We ran PBEsol on cobalt replacing copper in Cu1 S3 Sn1 Y1 [Ama2, #40] (on 1 of 6 sublattice sites) and found that its total magnetic moment per cell is 2 Bohr magnetons and its maximum local spin moment is 1.556 Bohr magnetons.
We ran r2SCAN+D3(BJ) on aluminum replacing silicon in Ba1 Si2 [P4332, #212] (on 1 of 32 sublattice sites) and found that its total magnetic moment per cell is 1 Bohr magnetons and its maximum local spin moment is 0.155 Bohr magnetons.
When Co substituting for Ag in ScAgSn2Se4 [P2/m] (1 in 4) is calculated with PBEsol, the total magnetic moment per cell is 2 Bohr magnetons and the maximum local spin moment is 1.676 Bohr magnetons.
We ran r2SCAN+D3(BJ)-ATM on a neutral vacant cadmium site (site 2 of 4) in Cd4 Hg3 S6 Se1 [R3m, #160] (cell size N_atoms = 42) (remark: doubtful: the moment doesn't fit the electron count, so bands are partly filled on this k-mesh) and found that its total magnetic moment per cell is 0.998 Bohr magnetons and its maximum local spin moment is 0.169 Bohr magnetons.
We ran mTASK on Bi substituting for Se in FrScSe2 [P63/mmc] (1 in 16) (remark: doubtful: the moment doesn't fit the electron count, so bands are partly filled on this k-mesh) and found that its total magnetic moment per cell is 0.778 Bohr magnetons and its maximum local spin moment is 0.261 Bohr magnetons.
When a neutral calcium-on-cobalt antisite defect in double perovskite Ca2CoTeO6 (cell size N_atoms = 40) is calculated with r2SCAN-L, the total magnetic moment per cell is 9 Bohr magnetons and the maximum local spin moment is 2.618 Bohr magnetons.
We ran r2SCAN on palladium replacing copper in B2 Cu2 S3 Se1 [C2, #5] (on 1 of 8 sublattice sites) and found that its total magnetic moment per cell is 1 Bohr magnetons and its maximum local spin moment is 0.417 Bohr magnetons.
We ran r2SCAN on iridium replacing silicon in β-NaFeO2-type MgSiN2 (on 1 of 8 sublattice sites) and found that its total magnetic moment per cell is 1 Bohr magnetons and its maximum local spin moment is 0.397 Bohr magnetons.
When rhenium replacing scandium in zircon-type ScVO4 (on 1 of 6 sublattice sites) is calculated with r2SCAN, the total magnetic moment per cell is 2 Bohr magnetons.
We ran WC on Na substituting for Si in stishovite (SiO2) [P42/mnm] (25% Na) and found that its total magnetic moment per cell is 3 Bohr magnetons and its maximum local spin moment is 0.545 Bohr magnetons.
We ran HSE06 on a neutral vacant gallium site (4-fold site) in Ga4 Mg1 O8 Zn1 [C2/m, #12] (cell size N_atoms = 28) and found that its total magnetic moment per cell is 3 Bohr magnetons and its maximum local spin moment is 0.673 Bohr magnetons.
When a neutral gallium-on-selenium antisite defect (site 4 of 7) in a sheet of Ga2 In6 Se7 Te1 (cell size N_atoms = 32) is calculated with AM05 (remark: doubtful), the total magnetic moment per cell is 0.332 Bohr magnetons and the maximum local spin moment is 0.089 Bohr magnetons.
When antimony replacing nickel (site 1 of 2) in Cs1 F3 Ni1 [R3m, #160] (on 1 of 6 sublattice sites) is calculated with AM05 (remark: doubtful: the moment doesn't fit the electron count, so bands are partly filled on this k-mesh), the total magnetic moment per cell is 1.999 Bohr magnetons and the maximum local spin moment is 1.629 Bohr magnetons.
We ran LDA on manganese replacing silicon (site 1 of 3) in ordered Si0.5Ge0.5 [P63mc, #186] (on 1 of 18 sublattice sites) (remark: doubtful: the moment doesn't fit the electron count, so bands are partly filled on this k-mesh) and found that its total magnetic moment per cell is 3.438 Bohr magnetons and its maximum local spin moment is 3.200 Bohr magnetons.
When a neutral vacant zinc site (next to 4 S) in S2 Se1 Zn3 [P3m1, #156] (cell size N_atoms = 24) is calculated with PBEsol (remark: doubtful: the moment doesn't fit the electron count, so bands are partly filled on this k-mesh), the total magnetic moment per cell is 0.774 Bohr magnetons and the maximum local spin moment is 0.094 Bohr magnetons.
When Ag substituting for Pb in Cs2PbTe2 [C2/c] (1 in 6) is calculated with r2SCAN, the total magnetic moment per cell is 1 Bohr magnetons and the maximum local spin moment is 0.071 Bohr magnetons.
We ran PBEsol+SOC on a neutral vacant aluminum site (site 2 of 3) in Al3 Ga1 In4 N8 [Cm, #8] (cell size N_atoms = 32) (remark: doubtful: the cell, or its vacuum, may be too small for this result) and found that its total magnetic moment per cell is 0.999 Bohr magnetons and its maximum local spin moment is 0.470 Bohr magnetons.
When nitrogen replacing oxygen (1-fold site) in Ag1 Cr1 F1 O3 [C2/m, #12] (16.7% N doping) is calculated with mTASK, the total magnetic moment per cell is 1 Bohr magnetons and the maximum local spin moment is 0.578 Bohr magnetons.
When a neutral vacant europium site (site 1 of 2) in Eu2 S4 Si1 [P21/m, #11] (cell size N_atoms = 28) is calculated with PBEsol, the total magnetic moment per cell is 47 Bohr magnetons and the maximum local spin moment is 6.689 Bohr magnetons.
We ran HSEsol on a neutral Se-on-Mn antisite (7-fold site) in MnSe [R-3m] (24-atom cell) (remark: not the ground state) and found that its total magnetic moment per cell is 50.91 Bohr magnetons and its maximum local spin moment is 4.553 Bohr magnetons.
We ran r2SCAN on lead replacing aluminum (site 1 of 2) in Al2 In1 P3 [R3, #146] (on 1 of 16 sublattice sites) and found that its total magnetic moment per cell is 1 Bohr magnetons and its maximum local spin moment is 0.176 Bohr magnetons.
When Fe substituting for Cu in Cu2CdSiS4 [Pmn21] (1 in 8) is calculated with LDA, the total magnetic moment per cell is 3.074 Bohr magnetons and the maximum local spin moment is 2.491 Bohr magnetons.
When molybdenum replacing gallium in alpha-CuGaO2 (25% Mo doping) is calculated with AM05, the total magnetic moment per cell is 3 Bohr magnetons and the maximum local spin moment is 2.341 Bohr magnetons.
When silicon replacing nitrogen (site 1 of 4) in ordered In0.25Al0.75N [P21, #4] (on 1 of 16 sublattice sites) is calculated with r2SCAN+D3(BJ), the total magnetic moment per cell is 1 Bohr magnetons and the maximum local spin moment is 0.280 Bohr magnetons.